Relaxed structures from a DFT study of a C vacancy near the interface of SiO2 on the polar faces of 4H-SiC (model 3)

They can include metastable forms and reference structures, such as a clean host or a free molecule. Learned potentials proposed many of the starting structures, and made any amorphous part.

A periodic cell (C181H16O124Si238, charge +2), relaxed in HSE06:
559
Lattice="10.6704 11.089 0 -11.524 11.089 0 -0.2774 0.1456 26.3739" pbc="T T T"
C 4.145 4.47 0.596
C 3.288 7.459 0.572
C -5.547 9.731 0.627
C 3.695 15.596 0.603
C 2.857 18.596 0.583
C 1.976 2.179 0.748
C -0.963 3.016 0.73
C 1.162 5.217 0.742
C -4.776 6.732 0.747
C 5.5 9.634 0.676
C 7.602 11.875 0.674
C -6.441 12.602 0.712
C 4.596 12.619 0.693
C -4.344 14.785 0.667
C 6.708 14.86 0.672
C 0.042 0.057 0.751
C -1.799 5.981 0.795
C 6.328 6.685 0.758
C 0.326 8.175 0.784
C -2.582 9.042 0.808
C 8.512 8.979 0.816
C -8.679 10.419 0.831
C 2.367 10.418 0.787
C -0.439 11.167 0.8
C 1.523 13.287 0.776
C -1.415 14.071 0.763
C 0.722 16.307 0.755
C -2.222 17.048 0.799
C -0.09 19.264 0.796
O -3.472 11.88 0.988
Si 3.292 13.851 1.243
Si 0.734 3.495 1.341
Si -2.248 4.247 1.323
Si 2.877 5.725 1.259
Si 5.018 7.925 1.301
Si -6.071 7.967 1.279
Si 2.033 8.651 1.343
Si -6.914 10.895 1.296
Si 4.17 10.884 1.256
Si 9.342 12.356 1.279
Si 6.308 13.118 1.309
Si -7.794 13.836 1.251
Si -2.662 15.334 1.349
Si -5.663 16.048 1.3
Si 5.426 16.081 1.299
Si 2.443 16.837 1.27
Si -0.099 6.453 1.371
Si -3.065 7.219 1.352
Si -0.86 9.444 1.433
Si -3.92 10.179 1.421
Si 7.17 10.181 1.369
Si -1.717 12.371 1.402
Si -4.792 13.128 1.378
Si 0.302 14.591 1.377
Si -0.529 17.55 1.38
Si -3.489 18.292 1.354
Si 1.603 19.757 1.38
Si -1.295 20.538 1.413
Si -9.898 11.636 1.627
Si 1.201 11.644 1.644
C 0.751 3.497 3.228
C -2.241 4.239 3.212
C 2.893 5.723 3.168
C -0.092 6.459 3.248
C -3.077 7.225 3.229
C 5.013 7.935 3.192
C -6.08 7.96 3.177
C 2.044 8.666 3.235
C 7.164 10.162 3.236
C -6.923 10.89 3.199
C 4.16 10.887 3.176
C 9.303 12.366 3.198
C -4.785 13.106 3.223
C 6.299 13.114 3.193
C -7.793 13.846 3.167
C 3.296 13.855 3.164
C -2.666 15.326 3.23
C -5.653 16.058 3.185
C 5.435 16.078 3.185
C 2.46 16.828 3.175
C -3.504 18.305 3.233
C -0.918 9.425 3.294
C -3.928 10.166 3.256
C -1.795 12.368 3.255
C 0.319 14.592 3.252
C -0.522 17.551 3.257
C 1.616 19.76 3.261
C -1.346 20.517 3.285
C -9.907 11.633 3.413
C 1.19 11.633 3.424
Si 2.46 4 3.829
Si -3.518 5.475 3.835
Si 4.588 6.212 3.826
Si 6.724 8.433 3.848
Si 5.871 11.388 3.837
Si 8.012 13.599 3.835
Si -6.091 14.35 3.836
Si 5.013 14.35 3.817
Si 2.04 15.098 3.837
Si -3.945 16.57 3.846
Si 4.161 17.313 3.822
Si 0.31 1.794 3.908
Si -0.529 4.734 3.86
Si 1.619 6.942 3.862
Si -1.365 7.69 3.888
Si -4.374 8.425 3.86
Si -7.355 9.171 3.864
Si 3.746 9.167 3.85
Si -2.209 10.642 3.908
Si 8.878 10.655 3.873
Si -5.23 11.383 3.874
Si -8.182 12.138 3.894
Si 2.926 12.14 3.888
Si -0.098 12.889 3.941
Si -3.082 13.613 3.879
Si -0.955 15.835 3.88
Si 1.186 18.039 3.876
Si -1.796 18.79 3.886
Si 0.779 9.881 3.95
Si 0.34 20.978 3.95
C 2.466 4 5.727
C -0.521 4.74 5.748
C -3.516 5.479 5.726
C 4.592 6.214 5.719
C -4.373 8.43 5.742
C 6.723 8.428 5.736
C 3.742 9.174 5.743
C -5.22 11.383 5.75
C 5.873 11.384 5.728
C 8.011 13.603 5.728
C -6.078 14.344 5.722
C 5.018 14.35 5.711
C 2.039 15.094 5.732
C -3.944 16.566 5.734
C 4.164 17.313 5.717
C 0.322 1.788 5.782
C 1.617 6.952 5.752
C -1.374 7.695 5.769
C -7.354 9.176 5.753
C 0.766 9.9 5.816
C -2.225 10.646 5.779
C 8.87 10.649 5.76
C -8.191 12.134 5.772
C 2.907 12.136 5.768
C -0.101 12.879 5.802
C -3.085 13.604 5.755
C -0.95 15.832 5.763
C 1.187 18.043 5.762
C -1.802 18.787 5.769
C 0.336 20.992 5.817
Si 6.298 13.112 6.343
Si 5.442 16.077 6.344
Si 0.76 3.514 6.384
Si -2.23 4.244 6.353
Si 2.892 5.72 6.371
Si -0.088 6.463 6.386
Si -3.085 7.199 6.37
Si -6.082 7.938 6.374
Si 5.017 7.936 6.365
Si 2.048 8.667 6.408
Si -0.946 9.411 6.421
Si -3.939 10.146 6.384
Si 7.157 10.151 6.366
Si -6.926 10.893 6.391
Si 4.176 10.893 6.379
Si -9.913 11.643 6.407
Si 1.193 11.64 6.412
Si -1.806 12.375 6.401
Si 9.287 12.375 6.381
Si -4.8 13.113 6.364
Si -7.782 13.863 6.373
Si 3.32 13.866 6.369
Si 0.337 14.609 6.396
Si -2.657 15.34 6.37
Si -5.655 16.075 6.353
Si 2.465 16.815 6.375
Si -0.519 17.56 6.394
Si -3.514 18.293 6.369
Si 1.616 19.761 6.412
Si -1.38 20.507 6.414
C -2.222 4.25 8.23
C -3.08 7.204 8.247
C 7.159 10.141 8.249
C -4.801 13.108 8.236
C 6.296 13.108 8.222
C -7.788 13.862 8.248
C 3.31 13.863 8.245
C -2.649 15.34 8.242
C -5.659 16.075 8.232
C 5.438 16.077 8.226
C -3.507 18.293 8.247
C 0.765 3.514 8.268
C 2.886 5.724 8.257
C -0.085 6.476 8.272
C -6.085 7.935 8.256
C 5.012 7.933 8.25
C -9.058 8.676 8.296
C 2.04 8.674 8.292
C -0.947 9.419 8.303
C -3.937 10.14 8.261
C -6.932 10.892 8.265
C 4.166 10.891 8.256
C -9.916 11.644 8.295
C 1.183 11.643 8.297
C -1.804 12.369 8.264
C 9.292 12.37 8.252
C 0.34 14.605 8.276
C 2.46 16.816 8.261
C -0.513 17.567 8.278
C -1.377 20.51 8.299
Si -3.939 3.754 8.826
Si -4.366 14.844 8.836
Si -0.107 0.06 8.928
Si 2.042 2.284 8.918
Si -0.948 3.004 8.869
Si 4.154 4.49 8.886
Si 1.184 5.239 8.908
Si -1.793 5.979 8.876
Si -4.786 6.712 8.864
Si 6.311 6.714 8.863
Si 3.311 7.438 8.918
Si 0.335 8.195 8.945
Si -2.649 8.914 8.923
Si -5.65 9.657 8.887
Si 5.448 9.658 8.878
Si -8.638 10.403 8.918
Si 2.464 10.401 8.915
Si -0.529 11.146 8.935
Si -3.513 11.871 8.867
Si 7.584 11.872 8.855
Si -6.52 12.626 8.874
Si 4.58 12.626 8.865
Si 1.62 13.373 8.919
Si -1.373 14.094 8.878
Si 3.729 15.579 8.884
Si 0.759 16.332 8.914
Si -2.221 17.072 8.882
Si 2.883 18.529 8.922
Si -0.095 19.288 8.946
Si -3.079 20.007 8.917
C -0.947 2.994 10.744
C -3.934 3.757 10.686
C -4.778 6.717 10.738
C -3.519 11.859 10.733
C 7.578 11.859 10.723
C 4.568 12.625 10.745
C -4.361 14.845 10.694
C -5.205 17.806 10.736
C -0.114 0.068 10.834
C 4.145 4.491 10.774
C 1.178 5.244 10.804
C -1.777 5.986 10.756
C 3.3 7.434 10.823
C -2.64 8.906 10.831
C -5.653 9.651 10.767
C 5.444 9.651 10.759
C -8.641 10.408 10.808
C 2.458 10.407 10.804
C -0.539 11.156 10.839
C -6.53 12.625 10.752
C -9.477 13.38 10.821
C 1.622 13.379 10.822
C -1.373 14.083 10.751
C 3.719 15.58 10.774
C 0.752 16.334 10.808
C -2.204 17.075 10.761
C 2.873 18.524 10.828
C -3.068 19.995 10.826
C 0.339 8.212 10.86
C -0.089 19.302 10.861
Si -2.216 4.249 11.298
Si -5.222 4.987 11.296
Si -4.802 13.112 11.277
Si 6.296 13.112 11.269
Si -2.642 15.339 11.302
Si -5.65 16.077 11.297
Si 0.739 3.52 11.404
Si -3.073 7.159 11.431
Si -6.072 7.919 11.386
Si 5.025 7.921 11.381
Si -3.941 10.139 11.384
Si 7.155 10.14 11.378
Si -6.925 10.893 11.387
Si 4.175 10.894 11.383
Si -9.918 11.652 11.432
Si 1.183 11.65 11.434
Si -1.856 12.384 11.425
Si 9.24 12.385 11.419
Si 0.315 14.608 11.406
Si -3.5 18.25 11.429
Si 2.872 5.705 11.469
Si -0.085 6.481 11.457
Si -9.047 8.699 11.489
Si 2.053 8.7 11.486
Si -0.946 9.44 11.512
Si -7.763 13.871 11.465
Si 3.337 13.87 11.463
Si 2.447 16.794 11.472
Si -0.512 17.571 11.459
Si -1.375 20.53 11.508
C -2.189 4.261 13.117
C -5.241 4.994 13.108
C -4.808 13.091 13.084
C 6.29 13.092 13.076
C -2.616 15.35 13.121
C -5.669 16.084 13.109
C 0.709 3.528 13.282
C -6.068 7.886 13.257
C 5.029 7.888 13.252
C -3.955 10.115 13.258
C 7.141 10.115 13.251
C -6.906 10.889 13.269
C 4.194 10.891 13.264
C -9.918 11.687 13.312
C 1.183 11.685 13.313
C -1.913 12.398 13.348
C 9.183 12.398 13.343
C 0.284 14.614 13.283
C 2.863 5.685 13.425
C -0.062 6.495 13.373
C -3.07 7.111 13.354
C -9.016 8.729 13.423
C 2.084 8.731 13.417
C -7.728 13.878 13.442
C 3.372 13.877 13.44
C 2.438 16.772 13.43
C -0.489 17.583 13.376
C -3.497 18.201 13.352
C -0.941 9.468 13.471
C -1.371 20.556 13.464
Si 0.238 1.806 13.83
Si -2.815 2.663 13.841
Si 4.631 6.148 13.848
Si -4.356 8.355 13.832
Si 6.741 8.358 13.83
Si -5.199 11.429 13.762
Si 5.902 11.43 13.761
Si -0.185 12.891 13.83
Si -3.242 13.753 13.845
Si -0.586 4.769 13.878
Si -3.561 5.269 13.864
Si 3.859 9.17 13.949
Si -8.165 12.119 13.909
Si 2.937 12.119 13.909
Si -5.876 14.398 13.874
Si 5.225 14.396 13.872
Si -1.009 15.855 13.875
Si -3.988 16.361 13.862
Si 4.207 17.232 13.854
Si 2.388 3.922 14.028
Si 1.648 7.007 14.023
Si -1.383 7.69 14.004
Si -7.241 9.166 13.953
Si -2.317 10.669 13.989
Si 8.778 10.669 13.986
Si 1.965 15.008 14.029
Si 1.221 18.093 14.029
Si -1.811 18.78 14.002
Si -10.295 10.002 14.052
Si 0.81 10.001 14.058
C -3.934 3.736 15.084
C -4.362 14.829 15.087
O 0.091 1.881 15.441
O -5.074 11.653 15.381
O 6.035 11.66 15.375
O -0.33 12.959 15.442
O -0.898 4.841 15.509
O -6.244 5.94 15.466
O 4.848 5.944 15.46
H -1.402 7.66 15.486
O -4.387 8.259 15.459
O 6.707 8.254 15.454
O -8.107 11.929 15.532
O 2.998 11.933 15.532
O -1.315 15.916 15.507
H -1.83 18.75 15.485
O -6.868 9.144 15.584
O 4.233 9.153 15.578
O -2.638 10.689 15.629
O 8.462 10.683 15.619
O 2.051 3.646 15.66
O 1.758 7.217 15.66
O -10.102 10.256 15.698
O 1.015 10.251 15.702
O 1.627 14.729 15.661
O 1.33 18.293 15.67
H -3.929 3.728 16.168
H -4.36 14.832 16.171
Si -3.993 11.089 16.434
Si 7.118 11.108 16.439
Si 1.012 2.663 16.503
Si -5.549 8.738 16.475
Si 5.554 8.754 16.472
Si 0.598 13.737 16.502
Si -9.147 11.266 16.573
Si 1.973 11.259 16.583
Si 4.686 6.071 17.049
Si -0.592 4.895 17.092
Si -1.008 15.959 17.087
Si 4.274 17.136 17.059
Si 1.843 6.781 17.213
Si 1.422 17.846 17.22
O -4.805 9.947 17.268
O 6.304 9.956 17.258
O 1.282 12.539 17.324
O -9.822 12.55 17.321
O 0.012 3.449 17.499
O 0.567 5.902 17.489
O 3.156 5.898 17.471
O -5.889 7.531 17.493
O 5.205 7.545 17.487
O -3.636 12.264 17.481
O 7.497 12.282 17.464
O -0.413 14.513 17.501
O 0.146 16.964 17.497
O 2.74 16.973 17.478
O -8.416 10.521 17.798
O 2.708 10.533 17.812
O -6.059 15.97 17.798
O 5.065 15.953 17.8
O -1.776 5.492 18.033
O -2.203 16.528 18.029
O 1.814 7.864 18.414
O 1.379 18.924 18.43
Si -3.998 12.772 18.931
Si 7.182 12.755 18.952
O -4.576 14.259 18.991
O 6.597 14.259 18.991
Si -5.872 15.211 19.196
Si 5.292 15.185 19.197
Si -1.468 6.268 19.448
O -0.588 7.646 19.449
Si -8.568 10.508 19.401
Si 2.577 10.531 19.422
Si -1.924 17.308 19.443
O -1.034 18.676 19.448
O -7.118 14.265 19.621
O 4.034 14.266 19.637
Si 0.914 8.217 19.722
O -5.01 11.771 19.727
O 6.118 11.767 19.684
Si 0.454 19.278 19.72
O -9.977 9.803 19.834
O -2.65 12.732 19.834
O 8.57 12.719 19.787
O -7.291 9.626 19.917
O 3.83 9.62 19.92
O 1.158 9.827 19.852
O -2.916 6.683 20.021
O -8.506 12.007 20.038
O -3.378 17.723 19.985
O 2.629 12.026 20.064
O -5.104 5.207 20.34
O -0.68 5.171 20.364
O -1.179 16.194 20.389
O -5.58 16.289 20.357
O -5.229 7.86 20.503
O 5.877 7.861 20.505
Si -7.778 13.274 20.723
Si -4.323 6.543 20.783
Si 3.42 13.262 20.758
Si -4.771 17.628 20.777
Si -6.363 8.886 21.01
Si 4.782 8.937 21.029
O 1.378 7.614 21.169
O 0.9 18.708 21.182
Si -5.406 11.648 21.269
Si 5.86 11.689 21.29
Si -2.51 12.796 21.401
Si 8.624 12.789 21.392
O -5.565 10.133 21.744
O 5.594 10.156 21.738
O -6.591 12.633 21.661
O 4.599 12.621 21.663
O -8.692 14.12 21.726
Si -0.749 4.509 21.831
O 2.494 14.125 21.762
O -1.667 3.189 21.85
O -2.158 14.241 21.936
Si -1.183 15.56 21.863
O -7.309 8.096 22.03
O 3.83 8.12 22.04
O -1.559 11.662 21.982
O 9.69 11.75 22.011
O 7.175 12.334 21.979
O 2.82 5.676 22.071
O 2.306 16.775 22.105
O -4.07 12.32 22.157
Si 2.496 7.253 22.28
Si 2.005 18.353 22.305
O -4.004 6.403 22.373
O -4.406 17.451 22.352
O 0.679 4.194 22.495
O 0.249 15.165 22.452
Si 2.283 4.256 22.621
Si 1.857 15.316 22.632
O -1.474 5.593 22.766
O -1.883 16.609 22.839
O -2.337 9.545 23.277
O 8.77 9.631 23.278
Si -2.868 5.972 23.426
Si -3.283 17.087 23.437
Si -1.841 11.067 23.467
Si 9.501 11.068 23.453
O 2.071 7.523 23.86
O 1.586 18.704 23.866
Si -3.943 12.053 23.955
O -11.223 11.052 24.123
O 2.763 4.146 24.18
O -0.463 11.304 24.24
O 2.275 15.275 24.212
O -2.859 18.358 24.308
O -2.497 7.222 24.379
O -5.22 11.172 24.425
Si -3.447 19.83 24.433
O -3.324 4.852 24.46
O 6.474 8.608 24.537
O -4.645 8.69 24.515
Si -3.042 8.697 24.465
O 8.587 11.916 24.471
O -3.81 16.008 24.497
O -4.06 13.481 24.632
O -6.215 15.009 24.65
O 4.848 15.24 24.61
O -7.136 9.134 24.684
O 3.983 9.056 24.691
O 5.957 11.08 24.676
O 6.662 13.49 24.677
O 4.156 6.326 24.756
O 3.639 17.505 24.756
Si -7.929 7.746 25.048
Si 3.227 7.654 25.039
Si 3.971 4.742 25.099
Si -5.721 9.748 25.131
Si 3.484 15.92 25.108
Si 5.394 9.651 25.198
Si 7.152 12.067 25.197
Si -4.699 14.878 25.188
Si 6.32 14.95 25.193
Si -10.698 11.491 25.573
Si 0.302 11.574 25.62
O 1.384 1.968 25.726
O 8.559 9.415 25.81
O -2.562 9.478 25.791
O -9.346 10.559 25.8
O 1.63 10.605 25.758
O 0.877 13.12 25.754
H -1.207 3.184 26.007
H 0.826 5.355 26.018
H 6.075 6.842 26.039
H -5.032 6.866 26.027
H -6.705 12.744 25.99
H 4.329 12.761 25.969
H -1.645 14.221 26.042
H 0.386 16.434 26.032
H -2.044 6.132 26.082
H 0.033 8.332 26.062
H -2.467 17.211 26.084
H -0.37 19.419 26.074
